DFT results

With DFT-r2SCAN, we obtain for CuAsN2 in C2 an optical reflectivity at a wavelength of 589 nm of 24.84 %, a refractive index at a wavelength of 589 nm of 2.745, an imaginary refractive index (589 nm) of 0.763, a refractive index at a wavelength of 193 nm of 2.132 and an imaginary refractive index (193 nm) of 1.321.
With DFT-r2SCAN, we obtain for PdTe5 in C2/m, monoclinic (+1% equibiaxial strain in (001)) an optical reflectivity at a wavelength of 589 nm of 61.99 %, a refractive index at a wavelength of 589 nm of 3.361, an imaginary refractive index (589 nm) of 4.043, a refractive index at a wavelength of 193 nm of 1.483 and an imaginary refractive index (193 nm) of 1.490.
With r2SCAN+rVV10, we obtain for MnNiS2 in P-4m2, tetragonal an optical reflectivity at a wavelength of 589 nm of 41.93 %, a refractive index at a wavelength of 589 nm of 2.522, an imaginary refractive index (589 nm) of 2.229, a refractive index at a wavelength of 193 nm of 1.930 and an imaginary refractive index (193 nm) of 1.597.
Calculations on Hf2TiSe3Te3 in P3m1, trigonal with DFT-r2SCAN (remark: doubtful) yield an optical reflectivity at a wavelength of 589 nm of 33.60 % and an imaginary refractive index (589 nm) of 1.468.
With DFT-r2SCAN, we obtain for ThCuPO in P4/nmm, tetragonal an optical reflectivity at a wavelength of 589 nm of 41.72 %, a refractive index at a wavelength of 589 nm of 4.256, an imaginary refractive index (589 nm) of 1.260, a refractive index at a wavelength of 193 nm of 2.495 and an imaginary refractive index (193 nm) of 1.751.
With HSE06+BSE, we obtain for CaZnCdSO6 in R3, rhombohedral an optical reflectivity at a wavelength of 589 nm of 11.36 % and a refractive index at a wavelength of 589 nm of 2.017.
With DFT-PBEsol, we obtain for CoCuAl2 in I4/mmm, tetragonal an optical reflectivity at a wavelength of 589 nm of 43.81 %, a refractive index at a wavelength of 589 nm of 3.288, an imaginary refractive index (589 nm) of 2.240, a refractive index at a wavelength of 193 nm of 1.384 and an imaginary refractive index (193 nm) of 2.430.
With DFT-PBEsol, we obtain for Cu4Ga3Sn3 in P3m1, trigonal an optical reflectivity at a wavelength of 589 nm of 78.93 %, a refractive index at a wavelength of 589 nm of 2.359, an imaginary refractive index (589 nm) of 5.788, a refractive index at a wavelength of 193 nm of 0.685 and an imaginary refractive index (193 nm) of 2.064.
Calculations on W3CrO12 in I4mm, tetragonal with DFT-r2SCAN yield an optical reflectivity at a wavelength of 589 nm of 25.09 %, a refractive index at a wavelength of 589 nm of 2.661, a refractive index at a wavelength of 193 nm of 1.213 and an imaginary refractive index (193 nm) of 1.676.
Calculations on In3Al3N5Sb in P3m1, trigonal with DFT-PBEsol yield an optical reflectivity at a wavelength of 589 nm of 28.57 %, a refractive index at a wavelength of 589 nm of 1.865, an imaginary refractive index (589 nm) of 1.495, a refractive index at a wavelength of 193 nm of 1.828 and an imaginary refractive index (193 nm) of 1.462.
Calculations on CsCl-type TiRu with DFT (LDA) yield an optical reflectivity at a wavelength of 589 nm of 62.51 %, a refractive index at a wavelength of 589 nm of 5.753, an imaginary refractive index (589 nm) of 3.971, a refractive index at a wavelength of 193 nm of 0.743 and an imaginary refractive index (193 nm) of 2.768.
With DFT-PBEsol, we obtain for MgSiO3 post-perovskite in Cmcm (at 4.5 GPa) an optical reflectivity at a wavelength of 589 nm of 9.030 %, a refractive index at a wavelength of 589 nm of 1.859, an imaginary refractive index (589 nm) of 0.000, a refractive index at a wavelength of 193 nm of 2.093 and an imaginary refractive index (193 nm) of 0.145. Experimentally, MgSiO3 (clinoenstatite) at ambient pressure has a refractive index of 1.654 (at 589 nm, single value for biaxial crystal).
Calculations on Ta2MoS4Se2 in P-6m2, hexagonal (+3% equibiaxial strain in (0001), other strain components zero) with rev-vdW-DF2 yield an optical reflectivity at a wavelength of 589 nm of 35.67 %, a refractive index at a wavelength of 589 nm of 3.822, an imaginary refractive index (589 nm) of 0.715, a refractive index at a wavelength of 193 nm of 2.069 and an imaginary refractive index (193 nm) of 1.941.
Calculations on TaReTe4 in Amm2, orthorhombic with rev-vdW-DF2 yield an optical reflectivity at a wavelength of 589 nm of 42.62 %, a refractive index at a wavelength of 589 nm of 4.273, an imaginary refractive index (589 nm) of 1.408, a refractive index at a wavelength of 193 nm of 1.497 and an imaginary refractive index (193 nm) of 2.039.
With TPSS, we obtain for NbW2Al5 in P4/mmm, tetragonal an optical reflectivity at a wavelength of 589 nm of 57.40 %, a refractive index at a wavelength of 589 nm of 4.114, an imaginary refractive index (589 nm) of 3.533, a refractive index at a wavelength of 193 nm of 2.056 and an imaginary refractive index (193 nm) of 2.814.
Calculations on Lu2Ru2O7 in Fd-3m, cubic with DFT-r2SCAN yield an optical reflectivity at a wavelength of 589 nm of 22.89 %, a refractive index at a wavelength of 589 nm of 2.821, an imaginary refractive index (589 nm) of 0.184, a refractive index at a wavelength of 193 nm of 2.035 and an imaginary refractive index (193 nm) of 1.143.
Calculations on ScB4N5 in Imm2, orthorhombic with HSE12s yield an optical reflectivity at a wavelength of 589 nm of 16.36 %, a refractive index at a wavelength of 589 nm of 2.341, an imaginary refractive index (589 nm) of 0.182, a refractive index at a wavelength of 193 nm of 2.849 and an imaginary refractive index (193 nm) of 0.561.
Calculations on VMo3 in Fm-3m, cubic (pressurized to 2.5 GPa) with DFT (LDA) yield an optical reflectivity at a wavelength of 589 nm of 61.89 %, a refractive index at a wavelength of 589 nm of 4.024, an imaginary refractive index (589 nm) of 4.123, a refractive index at a wavelength of 193 nm of 0.684 and an imaginary refractive index (193 nm) of 2.988.
With DFT (LDA), we obtain for HfRhIn5 in P4/mmm (at 2 GPa) an optical reflectivity at a wavelength of 589 nm of 55.62 %, a refractive index at a wavelength of 589 nm of 3.264, an imaginary refractive index (589 nm) of 3.352, a refractive index at a wavelength of 193 nm of 0.784 and an imaginary refractive index (193 nm) of 2.397.
With HSE06+BSE, we obtain for YAlO2S in P4mm, tetragonal (-1.2% equibiaxial strain in (001)) an optical reflectivity at a wavelength of 589 nm of 14.86 % and a refractive index at a wavelength of 589 nm of 2.255.
Calculations on PdTa2O6 in Cmmm, orthorhombic with DFT-r2SCAN yield an optical reflectivity at a wavelength of 589 nm of 14.06 %, a refractive index at a wavelength of 589 nm of 2.074, an imaginary refractive index (589 nm) of 0.452, a refractive index at a wavelength of 193 nm of 1.722 and an imaginary refractive index (193 nm) of 1.193.
With DFT-r2SCAN, we obtain for Nb2WSi3C6 in P3m1, trigonal an optical reflectivity at a wavelength of 589 nm of 33.10 %, a refractive index at a wavelength of 589 nm of 2.606, an imaginary refractive index (589 nm) of 1.605, a refractive index at a wavelength of 193 nm of 2.503 and an imaginary refractive index (193 nm) of 1.876.
With DFT-r2SCAN, we obtain for Hf3GeO in Cmcm, orthorhombic (+2.4% strain along [100], no Poisson relaxation) an optical reflectivity at a wavelength of 589 nm of 50.20 %, a refractive index at a wavelength of 589 nm of 3.085, an imaginary refractive index (589 nm) of 2.844, a refractive index at a wavelength of 193 nm of 1.892 and an imaginary refractive index (193 nm) of 1.881.
Calculations on W4Fe5Ge in P4/mmm, tetragonal with DFT-PBEsol yield an optical reflectivity at a wavelength of 589 nm of 58.78 % and a refractive index at a wavelength of 193 nm of 1.238.